Computed values

Ba6AgP2 (space group P-31m) was studied in r2SCAN, where its area fraction of {0001} facets in the Wulff shape equals 8 %.
hexagonal vanadium disilicide was studied in r2SCAN+rVV10, where its enthalpy of formation equals -0.49 eV/atom. When VSi2 (P6422) is measured, the formation enthalpy is -125.52 kJ/mol (298 K).
Helium in an interstitial position (He_{i}) in C2TiV2 (space group Immm) was studied in r2SCAN, where its interstitial helium binding energy equals -2.63 eV, its ΔV_rel(He_i) equals 4.8 Å^3 and its change in total magnetic moment of the cell on adding one He atom equals 0.00 μ_B.
Within r2SCAN+rVV10, the (001) surface of Ni4Be3Ge (space group P4/mmm) (no spin) is found to have a vacuum work function of 4.70 eV.
Cd24Hg7PtTe32 (space group P2) was studied in r2SCAN+rVV10, where its mass per unit volume equals 6.33 g/cm^3, its decomposition energy ΔEd (compound minus competing phases) equals 38 meV/atom, its cohesive energy equals 2.33 eV/atom and its DOS at EF equals 0.00 per eV per atom.
La4O22Si4Ti5 (space group C2/m) was studied in r2SCAN+U, where its shear modulus μ equals 73 GPa and its Young's modulus (Y) equals 188 GPa.
Within PBEsol, the diplatinum silicide (001) surface (space group I4/mmm) is found to have a vacuum work function of 5.04 eV. When Pt2Si (I4/mmm) is measured, the work function is 5.6 eV.
Within r2SCAN, the La17O36Sn6V (1-10) surface (space group P1) is found to have a surface energy σ of 0.76 J/m^2.
Within r2SCAN, NiO12Re2Sr4 (space group R-3m) is found to have a mass per unit volume of 6.88 g/cm^3, a decomposition energy ΔEd (compound minus competing phases) of -8 meV/atom and a cohesive energy of 5.67 eV/atom.
Within r2SCAN+rVV10, Ag2ZnSiTeS3 (space group Cm) is found to have a cell volume per atom of 22.3 A^3/atom.
Within r2SCAN, MgNY3 (space group Pm-3m) is found to have a shear modulus μ of 53 GPa and a Young's modulus (Y) of 129 GPa.
Hydrogen in an interstitial position (H_{i}) in strontium orthoborate (space group R-3c) was studied in the study of a defect (r2SCAN, against HSE06's band edges), where its energy of formation of the defect with the Fermi energy at the gap centre, in the growth limit that favours it equals 1.84 eV.